At the rev-vdW-DF2 level, 3R-NbSe2 (space group R3m) shows a density of states within about 0.2 eV of the Fermi energy of 0.877 states/eV per atom and an avg. Fermi velocity v_F of 2.610 10⁵ m/s.

According to r2SCAN+D3(BJ), Cl substituting for S (site 3 of 3) in Hf3Zr2S3Se7 (space group P3m1) (1 in 9) has an a of 3.723 Å, a lattice constant c of 30.51 Å, an average nearest-neighbor distance at the 3-coordinate dopant site of 2.718 Å and a relative change in mean atomic volume of -0.143 %.